Simulation summary

[TASK] near-interfacial (V_In + 2 H) defect in the a-Al₂O₃/bixbyite In₂O₃(001) heterostructure, 3.7 Å into the bixbyite In2O3 from interface 1 (remark: one site in one model; the same calculation in HSE06 missed its lab check): ε(+2/0) − E_VBM of bixbyite In₂O₃ = 0.04 eV, ε(+2/-1) − E_VBM of bixbyite In₂O₃ = 0.11 eV, ε(0/-1) − E_VBM of bixbyite In₂O₃ = 0.25 eV